Computed values

ordered LiZn0.75Cd0.25As (P-43m) was studied in r2SCANh (remark: doubtful: it includes the strain energy of another functional's geometry), where its ΔE_mix vs. F-43m LiZnAs and F-43m LiCdAs equals 8.056 meV per atom.